Simulation summary

elementary step CH₂CH(CH₂)O* + * → CH₂CHO* + CH₂* on Mo(110) / harmonic transition-state theory on RPBE//rev-vdW-DF2 / log10 of the rate constant of the forward reaction in s⁻¹ at 200 °C 8.8 / log10 of the rate constant of the forward reaction in s⁻¹ at 300 °C 9.5 / log10 of the rate constant of the forward reaction in s⁻¹ at 400 °C 10.1 / log10 of the backward rate constant in site⁻¹ s⁻¹ at 300 °C and unit coverages 3.4
reaction Ta(CH3C(CH2)(CH3)N)* → Ta* + CH3C(CH2)(CH3)N* on N-terminated ε-TaN(10-11) / harmonic transition-state theory on optB88-vdW//rev-vdW-DF2 (remark: the same calculation in rev-vdW-DF2 missed its lab check on barriers) / log10 of the rate constant of the forward reaction in s⁻¹ at 200 °C 1.1 / log10 of the rate constant of the forward reaction in s⁻¹ at 300 °C 3.1 / log10 of the rate constant of the forward reaction in s⁻¹ at 400 °C 4.6 / log10 of the backward rate constant in site⁻¹ s⁻¹ at 300 °C and unit coverages 9.0
the reaction Me-amd* → CH3NC(CH3)NCH2* + H* on Co/Si-terminated CoSi(100), Me-amd: N,N'-dimethylacetamidinate / harmonic transition-state theory on rev-vdW-DF2 (remark: this method missed its lab check on barriers) / log10 of the rate constant of the forward reaction in s⁻¹ at 200 °C 6.4 / log10 of the rate constant of the forward reaction in s⁻¹ at 300 °C 7.5 / log10 of the rate constant of the forward reaction in s⁻¹ at 400 °C 8.3 / log10 of the backward rate constant in site⁻¹ s⁻¹ at 300 °C and unit coverages 10.0
cyclo[CCCCHCHCH]* → CCHCHCHCC* on the Al-terminated (100) slab of RuAl / harmonic transition-state theory on r2SCAN+rVV10//rev-vdW-DF2 (remark: the same calculation in rev-vdW-DF2 missed its lab check on barriers; only an estimate, as no saddle converged) / log10 of the rate constant of the forward reaction in s⁻¹ at 200 °C -9.2 / log10 of the rate constant of the forward reaction in s⁻¹ at 300 °C -5.3 / log10 of the rate constant of the forward reaction in s⁻¹ at 400 °C -2.6 / log₁₀ of the backward rate constant kb (s⁻¹) at 300 °C 6.4
the reaction O2* → 2 O* on Rh(111) precovered with 2.0 CH2CHCH2 per nm², 1.01 nm² cell / harmonic transition-state theory on r2SCAN+rVV10//rev-vdW-DF2 (remark: the same calculation in rev-vdW-DF2 missed its lab check on clean surfaces' barriers; the slab's lower magnetic state isn't used) / log10 of the rate constant of the forward reaction in s⁻¹ at 200 °C 11.8 / log10 of the rate constant of the forward reaction in s⁻¹ at 300 °C 12.0 / log10 of the rate constant of the forward reaction in s⁻¹ at 400 °C 12.2 / log10 of the backward rate constant in site⁻¹ s⁻¹ at 300 °C and unit coverages -12.8
splitting of Co(PF₂)(PF₃)* into Co(PF₂)* + PF₃* on the mixed aluminum/cobalt-terminated CoAl(110) surface / harmonic transition-state theory on optB88-vdW//rev-vdW-DF2 (remark: the same calculation in rev-vdW-DF2 missed its lab check on barriers; the saddle has no imaginary mode on a rigid slab; an earlier saddle may be higher) / log10 of the rate constant of the forward reaction in s⁻¹ at 200 °C 10.5 / log10 of the rate constant of the forward reaction in s⁻¹ at 300 °C 10.8 / log10 of the rate constant of the forward reaction in s⁻¹ at 400 °C 11.1 / log10 of the backward rate constant in site⁻¹ s⁻¹ at 300 °C and unit coverages 10.5
decomposition BBB* → B2* + B* over Al-terminated γ-TiAl(110) / harmonic transition-state theory on rev-vdW-DF2 (remark: this method missed its lab check on barriers; the saddle has no imaginary mode on a rigid slab; the surface itself rearranges) / log10 of the rate constant of the forward reaction in s⁻¹ at 200 °C 0.0 / log10 of the rate constant of the forward reaction in s⁻¹ at 300 °C 2.3 / log10 of the rate constant of the forward reaction in s⁻¹ at 400 °C 3.9 / log10 of the backward rate constant in site⁻¹ s⁻¹ at 300 °C and unit coverages 9.1
formation of AlBr₂* and CH₃CH(CH₂)CH₃* from Al(CH₃CH(CH₂)CH₃)Br₂* on the Al₃Ta(110) surface terminated by aluminum / harmonic transition-state theory on r2SCAN+rVV10//rev-vdW-DF2 (remark: the same calculation in rev-vdW-DF2 missed its lab check on barriers) / log10 of the rate constant of the forward reaction in s⁻¹ at 200 °C 6.9 / log10 of the rate constant of the forward reaction in s⁻¹ at 300 °C 7.9 / log10 of the rate constant of the forward reaction in s⁻¹ at 400 °C 8.6 / log10 of the backward rate constant in site⁻¹ s⁻¹ at 300 °C and unit coverages 12.6 / log10 of the reaction probability per incident gas molecule at 300 °C 0.0
elementary step CH₂OH* + * → CH₂* + OH* on W(110) / harmonic transition-state theory on r2SCAN+rVV10//rev-vdW-DF2 (remark: the same calculation in rev-vdW-DF2 missed its lab check on barriers) / log10 of the rate constant of the forward reaction in s⁻¹ at 200 °C 11.5 / log10 of the rate constant of the forward reaction in s⁻¹ at 300 °C 11.8 / log10 of the rate constant of the forward reaction in s⁻¹ at 400 °C 12.0 / log10 of the backward rate constant in site⁻¹ s⁻¹ at 300 °C and unit coverages -5.3
reaction N2* → 2 N* on Si-terminated hexagonal MoSi2(10-11) / harmonic transition-state theory on optB88-vdW//rev-vdW-DF2 (remark: the same calculation in rev-vdW-DF2 missed its lab check on barriers; the surface itself rearranges) / log10 of the rate constant of the forward reaction in s⁻¹ at 200 °C 5.8 / log10 of the rate constant of the forward reaction in s⁻¹ at 300 °C 6.9 / log10 of the rate constant of the forward reaction in s⁻¹ at 400 °C 7.7
the reaction Ni(CH3N(CH3)CH2C(CH3)O)* → Ni* + CH3N(CH3)CH2C(CH3)O* on Ni(111) / harmonic transition-state theory on rev-vdW-DF2 (remark: this method missed its lab check on barriers; close to its periodic image, so may depend on the cell's size) / log10 of the rate constant of the forward reaction in s⁻¹ at 200 °C 3.7 / log10 of the rate constant of the forward reaction in s⁻¹ at 300 °C 4.9 / log10 of the rate constant of the forward reaction in s⁻¹ at 400 °C 5.8 / log10 of the backward rate constant in site⁻¹ s⁻¹ at 300 °C and unit coverages 9.7
the reaction Mo(NH2)Br4* → Mo(HBr)(NH)Br3* on Mo/N-terminated β-Mo2N(001) / harmonic transition-state theory on rev-vdW-DF2 (remark: this method missed its lab check on barriers) / log10 of the rate constant of the forward reaction in s⁻¹ at 200 °C -2.6 / log10 of the rate constant of the forward reaction in s⁻¹ at 300 °C 0.2 / log10 of the rate constant of the forward reaction in s⁻¹ at 400 °C 2.2 / log₁₀ of the backward rate constant kb (s⁻¹) at 300 °C 10.3
the reaction Ti(NH)I4* → TiI4* + NH* on N/Ti-terminated TiN(100) / harmonic transition-state theory on RPBE//rev-vdW-DF2 (remark: the saddle has no imaginary mode on a rigid slab) / log10 of the rate constant of the forward reaction in s⁻¹ at 200 °C -11.1 / log10 of the rate constant of the forward reaction in s⁻¹ at 300 °C -7.1 / log10 of the rate constant of the forward reaction in s⁻¹ at 400 °C -4.2
the reaction SiCl2N(C(CH3)(NCH3))(CH3)* → Me-amd* + SiCl2* on Ni/Si-terminated NiSi(010) (axes b < a < c), Me-amd: N,N'-dimethylacetamidinate / harmonic transition-state theory on r2SCAN+rVV10//rev-vdW-DF2 (remark: the same calculation in rev-vdW-DF2 missed its lab check on barriers) / log10 of the rate constant of the forward reaction in s⁻¹ at 200 °C 8.0 / log10 of the rate constant of the forward reaction in s⁻¹ at 300 °C 9.0 / log10 of the rate constant of the forward reaction in s⁻¹ at 400 °C 9.6 / log10 of the backward rate constant in site⁻¹ s⁻¹ at 300 °C and unit coverages 1.3
B-transfer step from adsorbed BBB to the Ir(211) surface, BBB* → B2* + B* / harmonic transition-state theory on rev-vdW-DF2 (remark: this method missed its lab check on barriers; the saddle has no imaginary mode on a rigid slab; the surface itself rearranges; the barrier may be too low, as DFT didn't follow the whole path) / log10 of the rate constant of the forward reaction in s⁻¹ at 200 °C 10.3 / log10 of the rate constant of the forward reaction in s⁻¹ at 300 °C 10.7 / log10 of the rate constant of the forward reaction in s⁻¹ at 400 °C 11.0 / log10 of the backward rate constant in site⁻¹ s⁻¹ at 300 °C and unit coverages 3.0
the reaction AlH2(EtCp)* → AlH(EtCp)* + H* on Al/Ni-terminated NiAl(110) / harmonic transition-state theory on RPBE//rev-vdW-DF2 (remark: no saddle, as the path falls straight to the products) / log10 of the rate constant of the forward reaction in s⁻¹ at 200 °C 10.4 / log10 of the rate constant of the forward reaction in s⁻¹ at 300 °C 10.6 / log10 of the rate constant of the forward reaction in s⁻¹ at 400 °C 10.7 / log10 of the backward rate constant in site⁻¹ s⁻¹ at 300 °C and unit coverages 10.9 / log10 of the reaction probability per incident gas molecule at 300 °C 0.0
reaction SiCl2CH3* → SiClCH3* + Cl* on Si-terminated ZrSi2(021) (axes c < a < b) / harmonic transition-state theory on optB88-vdW//rev-vdW-DF2 (remark: the same calculation in rev-vdW-DF2 missed its lab check on barriers; the barrier may be too low, as DFT didn't follow the whole path) / log10 of the rate constant of the forward reaction in s⁻¹ at 200 °C 7.8 / log10 of the rate constant of the forward reaction in s⁻¹ at 300 °C 8.6 / log10 of the rate constant of the forward reaction in s⁻¹ at 400 °C 9.2 / log10 of the backward rate constant in site⁻¹ s⁻¹ at 300 °C and unit coverages 4.6
cyclo[C(CH₂CH₃)(SiH₂)CHCHCHCH]* -> cyclo[C(CH₂CH₃)(SiH)CHCHCHCH]* + H* on Si-terminated CoSi₂(111) / harmonic transition-state theory on optB88-vdW//rev-vdW-DF2 (remark: the same calculation in rev-vdW-DF2 missed its lab check on barriers) / log10 of the rate constant of the forward reaction in s⁻¹ at 200 °C 13.0 / log10 of the rate constant of the forward reaction in s⁻¹ at 300 °C 13.1 / log10 of the rate constant of the forward reaction in s⁻¹ at 400 °C 13.1 / log10 of the backward rate constant in site⁻¹ s⁻¹ at 300 °C and unit coverages 7.6
the reaction CH2NH* → CH2N* + H* on Si-terminated IrSi(011) (axes b < a < c) / harmonic transition-state theory on RPBE//rev-vdW-DF2 / log10 of the rate constant of the forward reaction in s⁻¹ at 200 °C 5.9 / log10 of the rate constant of the forward reaction in s⁻¹ at 300 °C 7.4 / log10 of the rate constant of the forward reaction in s⁻¹ at 400 °C 8.5 / log10 of the backward rate constant in site⁻¹ s⁻¹ at 300 °C and unit coverages 6.7 / log10 of the reaction probability per incident gas molecule at 300 °C -2.9
cleavage of hydrogen from surface-bound CH₂CHCH₂, with CH₂CHCH and H both staying adsorbed, on NiSi₂(111) terminated by silicon / harmonic transition-state theory on RPBE//rev-vdW-DF2 / log10 of the rate constant of the forward reaction in s⁻¹ at 200 °C -0.4 / log10 of the rate constant of the forward reaction in s⁻¹ at 300 °C 2.2 / log10 of the rate constant of the forward reaction in s⁻¹ at 400 °C 4.0 / log10 of the backward rate constant in site⁻¹ s⁻¹ at 300 °C and unit coverages 1.8
Hf–NH₂ bond cleavage in adsorbed Hf(NH₂), giving Hf* + NH₂*, on Hf/N-terminated HfN(100) / harmonic transition-state theory on optB88-vdW//rev-vdW-DF2 (remark: the same calculation in rev-vdW-DF2 missed its lab check on barriers; the program warned about an electronic state) / log10 of the rate constant of the forward reaction in s⁻¹ at 200 °C 0.5 / log10 of the rate constant of the forward reaction in s⁻¹ at 300 °C 2.6 / log10 of the rate constant of the forward reaction in s⁻¹ at 400 °C 4.2 / log10 of the backward rate constant in site⁻¹ s⁻¹ at 300 °C and unit coverages 11.4
elementary step Co(C₂H₄)Cl* + * → CoCl* + C₂H₄* on Co(0001) / harmonic transition-state theory on optB88-vdW//rev-vdW-DF2 (remark: the same calculation in rev-vdW-DF2 missed its lab check on barriers) / log10 of the rate constant of the forward reaction in s⁻¹ at 200 °C 9.5 / log10 of the rate constant of the forward reaction in s⁻¹ at 300 °C 10.1 / log10 of the rate constant of the forward reaction in s⁻¹ at 400 °C 10.5 / log10 of the backward rate constant in site⁻¹ s⁻¹ at 300 °C and unit coverages 11.7
H-transfer step from adsorbed NH₃ to the Cu(111) surface, NH₃* → NH₂* + H* / harmonic transition-state theory on r2SCAN+rVV10//rev-vdW-DF2 (remark: the same calculation in rev-vdW-DF2 missed its lab check on barriers) / log10 of the rate constant of the forward reaction in s⁻¹ at 200 °C -2.6 / log10 of the rate constant of the forward reaction in s⁻¹ at 300 °C 0.0 / log10 of the rate constant of the forward reaction in s⁻¹ at 400 °C 1.9 / log10 of the backward rate constant in site⁻¹ s⁻¹ at 300 °C and unit coverages 3.3 / log10 of the reaction probability per incident gas molecule at 300 °C -8.4
reaction Ru(acac)* → Ru* + acac* on Ru(10-11), acac: acetylacetonate / harmonic transition-state theory on optB88-vdW//rev-vdW-DF2 (remark: the same calculation in rev-vdW-DF2 missed its lab check on barriers; close to its periodic image, so may depend on the cell's size; the barrier may be too low, as DFT didn't follow the whole path) / log10 of the rate constant of the forward reaction in s⁻¹ at 200 °C 5.3 / log10 of the rate constant of the forward reaction in s⁻¹ at 300 °C 6.5 / log10 of the rate constant of the forward reaction in s⁻¹ at 400 °C 7.3
the reaction SiH2* → SiH* + H* on Si-terminated MnP-type RhSi(011) (axes b < a < c) / harmonic transition-state theory on RPBE//rev-vdW-DF2 (remark: the saddle has no imaginary mode on a rigid slab) / log10 of the rate constant of the forward reaction in s⁻¹ at 200 °C 9.2 / log10 of the rate constant of the forward reaction in s⁻¹ at 300 °C 9.8 / log10 of the rate constant of the forward reaction in s⁻¹ at 400 °C 10.2 / log10 of the backward rate constant in site⁻¹ s⁻¹ at 300 °C and unit coverages 8.7
CH₃OH* → CH₃* + OH* on the Si-terminated C49-TiSi₂(021) surface (a < c < b) / harmonic transition-state theory on RPBE//rev-vdW-DF2 (remark: a structure isn't fully relaxed; a lower path, on which other bonds change too, may exist) / log10 of the rate constant of the forward reaction in s⁻¹ at 200 °C 5.7 / log10 of the rate constant of the forward reaction in s⁻¹ at 300 °C 7.0 / log10 of the rate constant of the forward reaction in s⁻¹ at 400 °C 8.0 / log10 of the backward rate constant in site⁻¹ s⁻¹ at 300 °C and unit coverages -9.2 / log10 of the reaction probability per incident gas molecule at 300 °C -8.7
reaction ScCl* + H* → Sc* + HCl* on Sc/Si-terminated ScSi(010) (axes c < a < b) / harmonic transition-state theory on RPBE//rev-vdW-DF2 (remark: the program warned about an electronic state; freeing the products takes more than this barrier; probably too high; only an estimate, as no saddle converged; a reactant or product has no intact minimum) / log10 of the forward reaction rate per site in s⁻¹ at unit coverages and 200 °C -16.9 / log10 of the forward reaction rate per site in s⁻¹ at unit coverages and 300 °C -11.4 / log10 of the forward reaction rate per site in s⁻¹ at unit coverages and 400 °C -7.5
the reaction SiH4* + Cl* → SiH3* + HCl* on Si/Ti-terminated Ti5Si3(0001) / harmonic transition-state theory on RPBE//rev-vdW-DF2 (remark: its magnetic state may differ from rev-vdW-DF2's; the program warned about an electronic state) / log10 of the forward reaction rate per site in s⁻¹ at unit coverages and 200 °C -15.8 / log10 of the forward reaction rate per site in s⁻¹ at unit coverages and 300 °C -10.5 / log10 of the forward reaction rate per site in s⁻¹ at unit coverages and 400 °C -6.7
surface reaction CNH₂(a) → CNH(a) + H(a) on the Si termination of HfSi(210) (unit cell axes b < c < a) / harmonic transition-state theory on RPBE//rev-vdW-DF2 / log10 of the rate constant of the forward reaction in s⁻¹ at 200 °C 2.9 / log10 of the rate constant of the forward reaction in s⁻¹ at 300 °C 4.8 / log10 of the rate constant of the forward reaction in s⁻¹ at 400 °C 6.1 / log10 of the backward rate constant in site⁻¹ s⁻¹ at 300 °C and unit coverages 6.6
IrAl(110), Al/Ir-terminated: cyclo[C(CH₂CH₃)CH₂CH₂CH₂CH]* → cyclo[C(CH₂CH₃)CH₂CH₂CHCH]* + H* / harmonic transition-state theory on r2SCAN+rVV10//rev-vdW-DF2 (remark: the same calculation in rev-vdW-DF2 missed its lab check on barriers) / log10 of the rate constant of the forward reaction in s⁻¹ at 200 °C 6.6 / log10 of the rate constant of the forward reaction in s⁻¹ at 300 °C 7.8 / log10 of the rate constant of the forward reaction in s⁻¹ at 400 °C 8.6 / log10 of the backward rate constant in site⁻¹ s⁻¹ at 300 °C and unit coverages 4.3 / log10 of the reaction probability per incident gas molecule at 300 °C 0.0
cleavage of chlorine from surface-bound SiBrCl₃, with SiBrCl₂ and Cl both staying adsorbed, on NbSi₂(101̄2) terminated by silicon / harmonic transition-state theory on RPBE//rev-vdW-DF2 (remark: the reactant is unbound in this method, so this means little) / log10 of the rate constant of the forward reaction in s⁻¹ at 200 °C 4.7 / log10 of the rate constant of the forward reaction in s⁻¹ at 300 °C 6.1 / log10 of the rate constant of the forward reaction in s⁻¹ at 400 °C 7.0
reaction H₂* + Br* → HBr* + H* on Si-terminated Mo₃Si(110) / harmonic transition-state theory on optB88-vdW//rev-vdW-DF2 (remark: the same calculation in rev-vdW-DF2 missed its lab check on barriers) / log10 of the forward reaction rate per site in s⁻¹ at unit coverages and 200 °C 0.7 / log10 of the forward reaction rate per site in s⁻¹ at unit coverages and 300 °C 2.9 / log10 of the forward reaction rate per site in s⁻¹ at unit coverages and 400 °C 4.6 / log10 of the backward rate constant in site⁻¹ s⁻¹ at 300 °C and unit coverages 13.1